DFT results

r2SCAN meta-GGA gives WNb6Ta [Amm2] a total DOS at the Fermi energy calculated with SOC of 1.17 per eV per atom and a spin-orbit-corrected cohesive energy E_coh of 6.66 eV atom⁻¹.
r2SCAN meta-GGA predicts that Ir5Rh4 [Immm] has a total DOS at the Fermi energy calculated with SOC of 0.94 per eV per atom and a spin-orbit-corrected cohesive energy E_coh of 5.92 eV atom⁻¹.